At the r²SCAN level, C<sub>N</sub> (next to 4 Al) in Ga<sub>2</sub>Al<sub>3</sub>N<sub>4</sub>P (space group I-4m2) (1-in-20 replacement) shows a substitution energy of 3.06 eV. At the HSE06 level, Ca<sub>In</sub> in rocksalt indium monoselenide (space group Fm-3m) (1-in-16 replacement) (remark: doubtful: it includes the strain energy of another functional's geometry) shows a substitution energy of -3.06 eV.